Simulation summary

According to MACE-MPA-0 (machine-learned potential), Fe4Sb4SeS3 [P1] has an atomic volume of 17.0 A^3/atom.

According to HSE06, a neutral In vacancy in PdAu2In [P4/mmm] (32-atom cell) has an electronic density of states near the Fermi level (within about 0.4 eV) of 0.302 states/eV per atom.